Hf₃GeO₈ in I-42m, tetragonal, silicon substitutional on germanium, 1-in-4 replacement; PET-OMat-S+D3(BJ) (machine-learned potential); substitution energy E_sub: -3.00 eV
Ti₃Sn in Pm-3m, cubic, lanthanum substitutional on titanium, 1-in-24 replacement; DFT-r2SCAN; substitution energy E_sub: 1.21 eV
CdZnTe2 in R3m, In substituting for Zn, 1 in 7; OFR2 (remark: doubtful: it includes the strain energy of another functional's geometry); substitution energy E_sub: 0.77 eV
BaAu3Si in P21/m, Sn substituting for Si, 1 in 6; DFT-r2SCAN; substitution energy E_sub: 0.20 eV